Crystal  Space group  Method  Result
Ca3Zn4ON4  R-3m  DFT (r2SCAN)  shear modulus G 88 GPa; Young's modulus 216 GPa
ScNiZn  Cmcm  DFT (r2SCAN)  volume 15.3 Å³/atom
Ba2Ca2Zn3As3F5  P4/nmm  DFT (r2SCAN)  volume 18.7 Å³/atom
Ag3InO6  C2/m  hybrid DFT (HSE06)  calculated band gap 1.90 eV